First-principles data

YAgSn in P6$_{3}$mc, no. 186 by r2SCAN+SOC (remark: The undoped crystal's own electrons and holes change the coefficient by 10 μV/K or more up to 10²⁰ per cm³ at 300 K, up to 10²⁰ at 600 K and up to 10²¹ at 900 K, and the second set's often at heavier doping and lower temperature too. Those values, of which some even have their sign reversed, hang on the overlap, and on giving electrons and holes the same relaxation time. r2SCAN can close a real gap. HSE06 gives these bands no gap) → undoped Seebeck coefficient (300 K) -15 μV/K, undoped Seebeck coefficient (600 K) -26 μV/K, undoped Seebeck coefficient (900 K) -29 μV/K